{"formula": "Mg2LaZn3", "sg": "P6/mmm, #191", "xc": "DFT-PBEsol", "lowest zone-centre optic mode frequency (negative when imaginary) [cm-1]": 50.55, "phonon contribution to the basal-plane electrical resistivity at room temperature [μΩ-cm]": 50.79, "phonon-limited resistivity along the c axis at room temperature [μΩ-cm]": 30.53, "λ_e-ph": 0.648, "electron MFP at room temperature [nm]": 4.110}